First-principles data

* Nb$_2$TaN$_3$ in P-3m1, no. 164, neutral nitrogen vacancy (V$_{N}$) (site 1 of 4), 48-atom cell, from the pure elements: HSE06 hybrid DFT (remark: doubtful: it includes the strain energy of another functional's geometry) formation energy E$_f$ 3.23 eV
* Ga$_4$In$_3$P$_3$As$_4$ in R3m, no. 160, neutral indium vacancy (V$_{In}$) (next to 4 P), 42-atom cell, from the pure elements: r²SCAN+D3(BJ) (remark: doubtful: it includes the strain energy of another functional's geometry) formation energy E$_f$ 4.39 eV
* BiNa$_2$Cs in P-3m1, no. 164, neutral sodium vacancy (V$_{Na}$) (11-fold site), 32-atom cell, from the pure elements: PBEsol+D3(BJ) (remark: doubtful: it includes the strain energy of another functional's geometry) formation energy E$_f$ 1.71 eV
* Hf3AuCu2Zn3 in P31m, neutral Cu vacancy, 27-atom cell, from the pure elements: HSE06 hybrid DFT (remark: doubtful: it includes the strain energy of another functional's geometry) formation energy E$_f$ 1.82 eV
* SnCdO$_2$ in P1, no. 1, neutral tin vacancy (V$_{Sn}$) (site 1 of 3), 24-atom cell, from the pure elements: HSE06+D3(BJ) (remark: doubtful: it includes the strain energy of another functional's geometry) formation energy E$_f$ 6.54 eV
* RhCaN in P4$_2$/mmc, no. 131, neutral rhodium vacancy (V$_{Rh}$), 24-atom cell, from the pure elements: r²SCAN+SOC formation energy E$_f$ 2.08 eV
* ZrPtS3Se in P3m1, neutral Zr-on-Pt antisite, 24-atom cell, from the pure elements: DFT-LDA (remark: doubtful: it includes the strain energy of another functional's geometry) formation energy E$_f$ -2.82 eV
* La$_2$Mg$_6$Si$_3$ in P31m, no. 157, neutral silicon on the magnesium site (Si$_{Mg}$) (7-fold site), 66-atom cell, from the pure elements: SG4 (remark: doubtful: it includes the strain energy of another functional's geometry) formation energy E$_f$ 0.81 eV
* SnTaK$_2$O$_6$ in Fm-3m, no. 225, neutral interstitial oxygen (O$_{i}$), 30-atom cell, from the pure elements: r2SCAN meta-GGA formation energy E$_f$ 1.83 eV
* AlCr$_2$VB$_4$ in Pmmm, no. 47, neutral aluminum vacancy (Vac$_{Al}$), 32-atom cell, from the pure elements: optPBE-vdW (remark: doubtful: it includes the strain energy of another functional's geometry) formation energy E$_f$ 2.96 eV
* RbNaCuP in P21/m, neutral P vacancy, 32-atom cell, from the pure elements: PET-OMat-S (machine-learned potential) formation energy E$_f$ 2.81 eV
* AlGeTe$_3$, neutral aluminum vacancy (V$_{Al}$) in a sheet, 40-atom cell, from the pure elements: r²SCAN+D3(BJ) (remark: doubtful: it includes the strain energy of another functional's geometry) formation energy E$_f$ 3.53 eV
* Al$_2$CuY in C2/m, no. 12, neutral copper vacancy (V$_{Cu}$) (site 1 of 2), 36-atom cell, from the pure elements: DFT (PBEsol) formation energy E$_f$ 1.83 eV
* Zn$_3$Co$_2$Sc$_3$ in P-62m, no. 189, neutral zinc vacancy (V$_{Zn}$), 24-atom cell, from the pure elements: HSE06 hybrid DFT (remark: doubtful: it includes the strain energy of another functional's geometry) formation energy E$_f$ 1.04 eV
* GeSiC$_3$ in Cm, no. 8, neutral germanium vacancy (V$_{Ge}$) (site 1 of 2), 50-atom cell, from the pure elements: r²SCAN+SOC (remark: doubtful: it includes the strain energy of another functional's geometry) formation energy E$_f$ -1.05 eV
* Pd$_6$TaTe in P4/mmm, no. 123, neutral carbon at an interstitial site (C$_{i}$), 32-atom cell, from the pure elements: DFT (PBEsol) formation energy E$_f$ 2.46 eV
* Mo$_2$TaZrS$_8$ in P-6m2, no. 187, neutral molybdenum vacancy (V$_{Mo}$), 36-atom cell, from the pure elements: r²SCAN+rVV10 formation energy E$_f$ 5.89 eV
* In4GaP2As3 in P1, neutral Ga-on-P antisite (next to 2 Ga and 2 In), 30-atom cell, from the pure elements: HSE06 hybrid DFT (remark: doubtful: it includes the strain energy of another functional's geometry) formation energy E$_f$ 2.35 eV
* CoPtNi3Al3 in Pm, neutral Al-on-Ni antisite (site 2 of 3), 24-atom cell, from the pure elements: r2SCAN meta-GGA formation energy E$_f$ 0.12 eV
* TlWOBr$_4$ in C2/m, no. 12, neutral bromine vacancy (V$_{Br}$) (site 2 of 2), 28-atom cell, from the pure elements: DFT (PBEsol) (remark: doubtful: it includes the strain energy of another functional's geometry) formation energy E$_f$ 2.36 eV
* AuBaGe in P6$_3$/mmc, no. 194, neutral gold on the germanium site (Au$_{Ge}$), 24-atom cell, from the pure elements: DFT (PBEsol) (remark: doubtful) formation energy E$_f$ 0.09 eV
* PbN3Cl in P21/m, monoclinic, neutral N vacancy (site 1 of 3), vs. pure elements, 40 atoms/cell: HSE06 hybrid DFT formation energy E$_f$ -0.05 eV
* Sn$_2$FeNb$_6$ in P31m, no. 157, neutral niobium vacancy (V$_{Nb}$) (13-fold site), 27-atom cell, from the pure elements: MACE-MPA-0 (machine-learned potential) formation energy E$_f$ 1.41 eV
* NaBH$_3$ in P-1, no. 2, neutral interstitial boron (B$_{i}$), 60-atom cell, from the pure elements: r²SCAN+D3(BJ)-ATM (remark: doubtful: it includes the strain energy of another functional's geometry) formation energy E$_f$ 2.94 eV